First-principles data

PET-MAD (a learned potential) predicts that the elementary diffusion step of aluminum along O–Si(IV)–O at the SiO$_{2}$/Si(111) interface with +3.0% applied strain (model A, around site 6, Si–O–Si bridge angles 130° and 120°) has a formation energy with the atom's chemical potential taken in crystalline Si of 1.59 eV and a site energy difference (final site minus initial site) of 0.338 eV.
a tunnelling model on HSE06 + spin-orbit coupling gives substitutional B on Si site 1 of plane 3, with 4 Si nearest neighbors, in sample 21 of an amorphous Ti$_{0.50}$Si$_{0.50}$ contact to Si a log₁₀[ρ$_{c}$/(Ω cm²)] of -9.31.
r2SCAN meta-GGA predicts that the Σ5 (210) symmetric tilt grain boundary in copper has an E$_{GB}$ of 1.01 J m⁻², an excess volume ΔV/A of 0.339 angstrom and an area-specific resistance of 0.1409 fΩ m².
PET-MAD (a learned potential, unrelaxed) predicts that In for Si in plane 2 (site 2, with 4 Si as neighbours) at a contact of amorphous Ti0.33Si0.67 on Si, sample 3 has an E$_{seg}$ relative to the bulk of -0.111 eV.
HSE06 + spin-orbit coupling predicts that substitutional P on Si site 4 of plane 3, with 4 Si nearest neighbors, in sample 2 of an amorphous Co$_{0.50}$Si$_{0.50}$ contact to Si has an E$_{seg}$ relative to the bulk of -0.794 eV and an electron injection barrier shift of -0.728 eV.
r2SCAN (our DFT code, on a learned potential's structure, coarse mesh) gives a (20-23) grain boundary in Ru with C in hole 3 and S for its roomy atom and its tight atom taken out a ΔE$_{seg}$ per defect of -1.59 eV and an E$_{GB}$ of 0.889 J m⁻².
HSE06 hybrid DFT predicts that Se hopping along O-Si⁴⁺-O at a Si(001)/SiO2 interface, model A (around 21: Si-O-Si 144° and 139°) has a formation energy with the atom's chemical potential taken in crystalline Si of 2.51 eV, a site energy difference (final site minus initial site) of 0.290 eV and an activation energy for migration of 0.316 eV.
r2SCAN (VASP, relaxed) gives substitutional Ga on Si site 1 of plane 5, with 4 Si nearest neighbors, in sample 1 of an amorphous Ti$_{0.50}$Si$_{0.50}$ contact to Si an E$_{seg}$ relative to the bulk of -0.556 eV, an electron injection barrier shift of 0.823 eV and a ΔV on dopant incorporation of 0.238 Å³.